DFT results

At the r2SCAN + SOC level, V₂NiGa in Immm, No. 71 shows an orbital moments (spins along c, V) of -0.014 μB and an orbital moments (spins along a, V) of -0.012 μB.

According to r2SCAN meta-GGA, Sr₂Mg₃Si₄ in C2/m, No. 12 has a bulk modulus of 56 GPa.

At the r2SCAN meta-GGA level, HoRuGa₃ in Pm-3m, No. 221 shows a nearest neighbours (Ru–Ga) of 2.64 Å and a nearest neighbours (Ho–Ga) of 2.93 Å.

At the r2SCAN+rVV10 level, Ca₄AuBiO in I4mm, No. 107 shows a shear modulus of 22.5 GPa, a Young's modulus of 58.5 GPa, a Poisson ratio of 0.30, a density of 5.53 g/cm³, a hydrostatic bulk modulus of 47.7 GPa and a universal anisotropy index of 0.76.

According to r2SCAN+rVV10, Cs2NbBr2Cl4 in I4/mmm has a mean electron effective mass of 3.10 m_e.

At the r2SCAN+rVV10 shifted to the HSE06 gap level, LaCuPI in R-3m, No. 166 shows a refractive index at long wavelengths of 3.01, an electronic permittivity of 9.05, a refractive index at 589 nm of 3.89, a birefringence at long wavelengths of 0.053, a birefringence at 589 nm of 0.197 and an onset of direct absorption at 1 per μm of 1.80 eV.

At the r2SCAN meta-GGA level, TbZn2PN4 in I-42m shows an electron mass (in the ab plane) of 0.31 m_e and an electron mass (along c) of 0.36 m_e.

According to r2SCAN+rVV10 shifted to the HSE06 gap, C₂₀H₂₄Cl₄N₂O₄Pd in P-1, No. 2 has a refractive index at 589 nm (at 29° from a) of 1.65, a refractive index at 589 nm (at 27° from b) of 1.99 and a refractive index at 589 nm (at 5° from c) of 2.14.

At the r2SCAN+U level, KGdCuO₃ in C2/m, No. 12 shows an energy above hull of 0.0 meV/atom and a density of 5.92 g/cm³.

According to r2SCAN meta-GGA, Sr₃SmRhO₆ in R-3c, No. 167 has an electron mass (in the ab plane) of 5.2 m_e and an electron mass (along c) of 2.9 m_e.

At the r2SCAN meta-GGA level, CaIrInGa in C2/m, No. 12 shows a bulk modulus of 71 GPa.

According to r2SCAN meta-GGA, Ta5VRu4 in P4/mmm has a shear modulus of 90.6 GPa, a Young's modulus of 243 GPa, a Poisson ratio of 0.34, a density of 14.4 g/cm³, a hydrostatic bulk modulus of 250 GPa and a universal anisotropy index of 0.16.

According to r2SCAN meta-GGA, WNi₅Rh₆ in C2/m, No. 12 has a site moments (W) of -0.19 μB.

According to r2SCAN meta-GGA, FeIrZn in Cmcm, No. 63 has a states at the Fermi level per eV per atom of its element (Fe 3d) of 0.73, a states at the Fermi level per eV per atom of its element (Ir 5d) of 0.34 and a states at the Fermi level per eV per atom of its element (Zn 3d) of 0.011.

At the r2SCAN meta-GGA level, Sr₂Pd₅Zn₄ in Fmmm, No. 69 shows a volume of 19.5 Å³/atom.

At the r2SCAN meta-GGA level, Sc2PtSi in P21/m shows a states at the Fermi level per eV per atom of its element (Sc 3d) of 0.19, a states at the Fermi level per eV per atom of its element (Pt 5d) of 0.058 and a states at the Fermi level per eV per atom of its element (Si 3p) of 0.18.

According to r2SCAN+rVV10, C12H14CdI2N2 in C2/c has a mean Bader charge (N) of -1.20 e, a mean Bader charge (H) of 0.16 e, a mean Bader charge (Cd) of 1.00 e, a mean Bader charge (C) of 0.02 e and a mean Bader charge (I) of -0.58 e.

At the r2SCAN+rVV10 level, C₁₄H₃₂Gd₂O₂₈ in P-1, No. 2 shows an electron mass (along a) of 35 m_e.

According to r2SCAN + SOC, Pd₁₂Pt₃In in P4/mmm, No. 123 has a magnetic anisotropy constant of -0.37 MJ/m³, a magnetic anisotropy energy of -0.056 meV per magnetic atom and a spin magnetisation of 0.12 T.

At the r2SCAN meta-GGA level, Hf₂Pd₉In in P4/mmm, No. 123 shows a colour CIELAB (L*) of 82, a colour CIELAB (a*) of 0.00, a colour CIELAB (b*) of -3 and a colour CIELAB (C*) of 3.

At the r2SCAN meta-GGA level, ruthenium-99 Mössbauer spectra of TiRuPt in Cm, No. 8 shows a mean isomer shift against Ru metal of -0.10 mm/s.

According to r2SCAN+rVV10 shifted to the HSE06 gap, Rb₂YNpSe₄ in P2/m, No. 10 has a refractive index at long wavelengths of 2.31, an electronic permittivity of 5.34, a refractive index at 589 nm of 2.57, a birefringence at long wavelengths of 0.269, a birefringence at 589 nm of 0.469 and an onset of direct absorption at 1 per μm of 1.63 eV.

At the r2SCAN+U shifted to the HSE06 gap level, SrFeIrO₅ in P-1, No. 2 shows a refractive index at long wavelengths of 2.68, an electronic permittivity of 7.17, a refractive index at 589 nm of 2.99, a birefringence at long wavelengths of 0.425, a birefringence at 589 nm of 0.436 and an onset of direct absorption at 1 per μm of 1.52 eV.

At the r2SCAN meta-GGA level, UFe6Ga6 in Immm shows a volume of 14.3 Å³/atom.